RuCo3Y3 (space group Cmcm), Ru-99 Mossbauer data by r²SCAN -> isomer shift (IS) at the Ru site relative to Ru metal 0.08 mm/s, quadrupole coupling eQV_zz at the Ru site -0.55 mm/s, ruthenium electric field gradient (V_zz) -7.12 ×10²¹ V/m², EFG asymmetry parameter η at the Ru site 0.29
RuCoCr2 (space group Pmmm), Ru-99 Mossbauer data by r²SCAN -> isomer shift (IS) at the Ru site relative to Ru metal 0.00 mm/s, quadrupole coupling eQV_zz at the Ru site -0.22 mm/s, ruthenium electric field gradient (V_zz) -2.82 ×10²¹ V/m², EFG asymmetry parameter η at the Ru site 0.34
BiRuV (space group P4/nmm), Ru-99 Mossbauer data by r2SCAN+rVV10 -> isomer shift (IS) at the Ru site relative to Ru metal -0.24 mm/s, quadrupole coupling eQV_zz at the Ru site -0.45 mm/s, ruthenium electric field gradient (V_zz) -5.80 ×10²¹ V/m², EFG asymmetry parameter η at the Ru site 0.00
RuGa2Sr6O12 (space group C2/m), Ru-99 Mossbauer data by r²SCAN -> isomer shift (IS) at the Ru site relative to Ru metal 0.25 mm/s, quadrupole coupling eQV_zz at the Ru site -0.89 mm/s, ruthenium electric field gradient (V_zz) -11.5 ×10²¹ V/m², EFG asymmetry parameter η at the Ru site 0.50
Ag3Ru2La4 (space group C2/c), Ru-99 Mossbauer data by r²SCAN -> isomer shift (IS) at the Ru site relative to Ru metal -0.10 mm/s, quadrupole coupling eQV_zz at the Ru site -0.82 mm/s, ruthenium electric field gradient (V_zz) -10.6 ×10²¹ V/m², EFG asymmetry parameter η at the Ru site 0.52
Ru2VHf3 (space group P4/mmm), Ru-99 Mossbauer data by r²SCAN -> isomer shift (IS) at the Ru site relative to Ru metal -0.09 mm/s, quadrupole coupling eQV_zz at the Ru site -0.24 mm/s, ruthenium electric field gradient (V_zz) -3.12 ×10²¹ V/m², EFG asymmetry parameter η at the Ru site 0.00
Fe4Ni15Ru (space group P4/mmm), 99Ru Mössbauer spectrum by r²SCAN -> isomer shift (IS) at the Ru site relative to Ru metal -0.05 mm/s, quadrupole coupling eQV_zz at the Ru site 0.04 mm/s, ruthenium electric field gradient (V_zz) 0.47 ×10²¹ V/m², EFG asymmetry parameter η at the Ru site 0.00
RuMgLa2Sr (space group P4/mmm), Ru-99 Mossbauer data by r²SCAN -> isomer shift (IS) at the Ru site relative to Ru metal -0.07 mm/s, quadrupole coupling eQV_zz at the Ru site -1.30 mm/s, ruthenium electric field gradient (V_zz) -16.8 ×10²¹ V/m², EFG asymmetry parameter η at the Ru site 0.00